Q: What does GGA-PBEsol give for tetragonal Bi₂Se [I4₁/amd, #141] (+1% uniaxial strain along [001])?
A: The cell volume per atom is 31.4 A^3/atom.

Q: What does PBE+U give for SrCo3Ru4O12 [Im-3]?
A: The highest spin magnetic moment among all atomic sites is 2.460 μB.

Task: estimate the PET-OMat-S (machine-learned potential) result for TiIrSi4 [R-3m].
Answer: cell volume per atom 15.9 A^3/atom

Task: estimate the DFT-LDA result for cubic Ba₂ZrTiO₆ [Fm3̄m, #225] (+1.5% biaxial strain in the (001) plane, other dimensions held).
Answer: computed minimum direct band gap 2.216 eV

Q: What does MACE-MPA-0 (machine-learned potential) give for tetragonal Nb₃Mo₃C₄ [P4mm, #99] (remark: without LO-TO splitting)?
A: The top zone-centre optical mode is 673 cm-1.

Task: estimate the MACE-MPA-0 (machine-learned potential) result for hexagonal Mg₂Pd [P6₂22, #180].
Answer: enthalpy of formation -0.52 eV atom⁻¹

Task: estimate the GGA-PBEsol result for a two-dimensional crystal of Sb₂STe₂ (+2.25% biaxial strain in its plane) (remark: doubtful).
Answer: ionization potential 5.90 eV

Q: What does GGA-PBE give for ScHf5 [P-62m]?
A: The cell parameter a is 5.567 Å, the length of lattice vector c is 5.048 Å, the ρ is 11.49 g/cm3, the avg. NN distance r_NN is 3.128 Å, the d_min(Hf–first shell) is 3.123 Å and the longest Hf–neighbour distance in the first coordination sphere is 3.272 Å.

Task: estimate the GGA-PBEsol result for wurtzite boron nitride (+3% biaxial strain in the (0001) plane, other dimensions held).
Answer: avg. NN distance r_NN 1.577 Å, d_min(N–first shell) 1.577 Å and longest N–neighbour distance in the first coordination sphere 1.601 Å

Task: estimate the r²SCAN result for rhombohedral LuGa₃O₆ [R3, #146].
Answer: cell volume per atom 10.5 A^3/atom

Task: estimate the SevenNet-l3i5 (machine-learned potential) result for hexagonal TiCrN₂ [P6̄m2, #187].
Answer: cell volume per atom 10.7 A^3/atom

Q: What does DFT-LDA give for monoclinic Ta₂Nb₄C₃ [Cm, #8] (remark: doubtful: it includes the strain energy of another functional's geometry)?
A: The total energy with respect to the C2/m configuration with 50% unlike-atom pairs is -0.539 meV per atom.

Q: What does SevenNet-0 (machine-learned potential) give for tetragonal Mo₅RuAl₂ [P4̄m2, #115] (+1.6% biaxial strain in the (110) plane, other dimensions held)?
A: The energy difference ΔE with respect to the unstrained lattice is 12.13 meV per atom and the mean in-plane normal stress in the tension-positive convention is 7.604 GPa.

Q: What does GGA-PBE give for tetragonal CaPbZr₂O₆ [P4mm, #99]?
A: The cell volume per atom is 14.7 A^3/atom.

Q: What does GGA-PBEsol give for rhombohedral MgZnO₂ [R3m, #160] (+2.4% biaxial strain in the (0001) plane, other dimensions held)?
A: The energy difference ΔE with respect to the unstrained lattice is 12.79 meV per atom and the mean in-plane normal stress in the tension-positive convention is 6.865 GPa.

Q: What does GW (G0W0@PBE) give for PtS [P42/mmc]?
A: The computed minimum direct band gap is 1.354 eV.
As measured, it has an optical gap of 0.8 eV (tetragonal, B17, polycrystal).

Q: What does PBEsol+D3(BJ) give for α-NaH2N [Fddd]?
A: The effective mass of electrons is 0.40 m_e.

Q: What does GGA-PBE give for monoclinic Hf₇ZrC₈ [C2/m, #12] (at 2.5 GPa)?
A: The longest Zr–neighbour distance in the first coordination sphere is 2.332 Å and the change in cell volume is -1.024 %.

Q: What does rigid-ion Morse (force field) give for orthorhombic SnGeSi₂O₈ [Cmm2, #35] (-1% uniaxial strain along [100])?
A: The energy difference ΔE with respect to the unstrained lattice is 1.173 meV per atom and the uniaxial stress σ (positive in tension) is -4.006 GPa.

Q: What does GGA-PBEsol give for elemental bismuth-IV (remark: doubtful: it includes the strain energy of another functional's geometry)?
A: The E − E(C2/m) is 12.17 meV per atom.

Q: What does GGA-PBEsol give for rhombohedral Ba₂LaTaO₆ [R3̄, #148] (+2% biaxial strain in the (0001) plane)?
A: The strain perpendicular to the (0001) plane is -1.794 %.

Task: estimate the MACE-MPA-0 (machine-learned potential) result for tetragonal Sr₃Zr₂SnO₉ [P4/mmm, #123].
Answer: cell volume per atom 14.5 A^3/atom

Task: estimate the MACE-MPA-0 (machine-learned potential) result for Ir3NiSi8 [Pmmm].
Answer: wavenumber of the lowest-lying optical phonon at the Brillouin zone centre (negative if imaginary) 61.17 cm-1

Q: What does DFT-LDA give for a two-dimensional crystal of WMoSe₄ (on the lattice of WMoS4)?
A: The ionization potential is 5.31 eV.